Compound & Symmetry & Case & Theory & Remark & Result \\
\hline
4H-silicon carbide & - & Ti(C), 4H polytype, hexagonal C site, charge state +2, Ti relaxed off-center, resembling a vacancy-interstitial pair, free-carrier scattering neglected, defect concentration 1×10²⁰ cm⁻³, directionally averaged & r2SCAN + T-matrix and Boltzmann transport & this method missed its lab check on dopants that give free carriers & κ_lat at 300 K with the defects modeled as pure mass disorder 265 W m-1 K-1 \\
aluminum nitride & - & Sb(Al), defects of charge +2 at 1 × 10²⁰ cm⁻³, no scattering by free electrons or holes & PBEsol (partly with r2SCAN force constants) + T-matrix and Boltzmann transport & the same calculation in r2SCAN missed its lab check on dopants that give free carriers; the defect's scattering is probably a little low & κ_lat perpendicular to c at 300 K 117 W m-1 K-1; lattice thermal conductivity along the c axis at 300 K 116 W m-1 K-1 \\
β-silicon nitride & - & Ca(Si), charge state -2, free-carrier scattering neglected, defect concentration 1 × 10²⁰ cm⁻³, directionally averaged & HSE06 (partly with r2SCAN force constants) + T-matrix and Boltzmann transport & the same calculation in r2SCAN missed its lab check on dopants that give free carriers; the defect's scattering is probably a little low; this method makes the pure crystal's conductivity far too high & LTC at 300 K with a 20 nm boundary MFP 15.4 W m-1 K-1; LTC at 300 K with a 100 nm boundary MFP 25.4 W m-1 K-1; LTC at 300 K with a 1000 nm boundary MFP 36.3 W m-1 K-1 \\
gallium(III) nitride & - & Mg(i), defects of charge +2 at 1 × 10²⁰ cm⁻³, no scattering by free electrons or holes & r2SCAN + T-matrix and Boltzmann transport & this method missed its lab check on dopants that give free carriers; the defect's scattering is probably a little low & κ_lat perpendicular to c at 300 K 124 W m-1 K-1; lattice thermal conductivity along the c axis at 300 K 119 W m-1 K-1 \\
alpha-Al2O3 & R-3c & Na on Al's site, charge -2, no free-carrier scattering, 1e20 defects/cm³, averaged over directions & r2SCAN + T-matrix and Boltzmann transport & this method missed its lab check on dopants that give free carriers & κ_lat at 300 K with the defects modeled as pure mass disorder 39.4 W m-1 K-1 \\
bixbyite indium sesquioxide & Ia-3 & Li(i), defects of charge +1 at 1 × 10²⁰ cm⁻³, no scattering by free electrons or holes & r2SCAN + T-matrix and Boltzmann transport & this method missed its lab check on dopants that give free carriers; the defect's scattering is probably a little low & LTC at 300 K with a 20 nm boundary MFP 3.58 W m-1 K-1; LTC at 300 K with a 100 nm boundary MFP 5.95 W m-1 K-1; LTC at 300 K with a 1000 nm boundary MFP 10.1 W m-1 K-1 \\
wurtzite ZnO & P63mc & C on O's site, neutral, 2 unpaired electrons, 1e20 defects/cm³, averaged over directions & HSE06 (partly with r2SCAN force constants) + T-matrix and Boltzmann transport & the same calculation in r2SCAN missed its lab check; leaves out scattering by the defect's spin or reorientation; the change in the bonds probably reaches beyond the atoms calculated; from a small supercell, whose images affect the defect strongly & LTC at 300 K with a 20 nm boundary MFP 9.65 W m-1 K-1; LTC at 300 K with a 100 nm boundary MFP 17.0 W m-1 K-1; LTC at 300 K with a 1000 nm boundary MFP 24.8 W m-1 K-1 \\